Compound & Case & Method & Remark & Rate prefactor (300 °C) [s⁻¹] \\
\hline
S diffusion into the W(110) surface & 1.8 S per nm², inward diffusion, most stable site on the surface to most stable site at 2.15–4.3 Å depth & rev-vdW-DF2 & not checked against measurements; the highest saddle was missed, so the barrier is only a lower bound; rough, as the saddle is mainly a motion of other atoms; the saddle leads to a state with a displaced host atom & 2.7e+12 \\